Benchmark for EuSi (Cmcm)

Density: calculated: r²SCAN 5.99 g/cm³ | measured: 5.693 g/cm³ (X-ray)